Computed values

crystal & case & theory & remark & result \\
\hline
the reaction RhF6* → RhF5* + F* on Si-terminated MnP-type RhSi(011) (axes b < a < c) precovered with 7.6 CH3 per nm² & 1.58 nm² cell & harmonic transition-state theory on optB88-vdW//rev-vdW-DF2 & the same calculation in rev-vdW-DF2 missed its lab check on clean surfaces' barriers; the layer rearranges into a higher form than its reference, and a lower one may exist; the search may have missed a lower arrangement of the layer; may be too fast, as any rise to the separated fragments isn't counted & log10 of the forward rate constant in s⁻¹ (200 °C) 9.5; log10 of the forward rate constant in s⁻¹ (300 °C) 10.0; log10 of the forward rate constant in s⁻¹ (400 °C) 10.4 \\
Al(C$_{2}$H$_{5}$)Cl* → AlCl* + C$_{2}$H$_{5}$* on Al-terminated NiAl(100) & - & optB88-vdW//rev-vdW-DF2 & the same calculation in rev-vdW-DF2 missed its lab check & activation barrier from the adsorbed reactant 0.37 eV \\
H2O adsorbed on Ir(211) precovered with 9.1 O per nm² & 1.09 nm² cell & rev-vdW-DF2 & the layer has a lower arrangement that the search missed; the search may have missed a lower arrangement of the layer & net Bader charge on the adsorbate 0.13 e; work function change on adsorption -0.39 eV; highest harmonic wavenumber of the adsorbate 3627 cm-1 \\
SiH$_{3}$CH$_{3}$ adsorbed on Si-terminated IrSi(011) (axes b < a < c) carrying 8.9 preadsorbed Cl per nm² & simulation cell of 1.57 nm² in the surface plane & RPBE//rev-vdW-DF2 & the same calculation in rev-vdW-DF2 missed its lab check on clean surfaces & adsorption energy (negative if bound) 0.14 eV \\
Ru(acac)3 on the Si-covered Ru(10$\bar{1}$5) surface (Si coverage 5.9 nm⁻²) & 1.69 nm² cell, acac: acetylacetonate & RPBE//rev-vdW-DF2 & the same calculation in rev-vdW-DF2 missed its lab check on clean surfaces; the clean surface was searched harder than the layer; it binds differently on the clean surface & change in adsorption energy from the clean surface (positive if weaker) 3.10 eV \\
the aqueous conversion of [TaO(C6H4NO2)(OH)3]⁻ (distorted octahedral, singlet, ligand bound by 1 carboxyl O and 1 ring N) to [Ta(C6H4NO2)(OH)5]⁻ (pentagonal bipyramidal, singlet, ligand bound by 1 carboxyl O and 1 ring N) & balanced by liquid water; ligand, in any protonation state: picolinate & ωB97M-V/SMD//B3LYP-D4 with no outer waters & not checked against measurements & standard Gibbs energy change at 25 °C 24.9 kJ/mol \\
gaseous nBuOH & name: 1-butanol & binary-encounter-Bethe (BEB) theory on G0W0 levels//ωB97X-D3(BJ) & not checked against measurements & electron energy at the peak of the ionization cross section 77 eV \\
wurtzite ZnS doped with 16.7% Mg on the cation sites & unstressed, disorder represented by a single Zn$_{40}$Mg$_{8}$S$_{48}$ quasirandom cell & DFT (LDA) & not checked against measurements & static permittivity perpendicular to c (at fixed strain) 8.19; static permittivity along c (at fixed strain) 8.68; optical permittivity perpendicular to c 5.73; optical permittivity along c 5.85 \\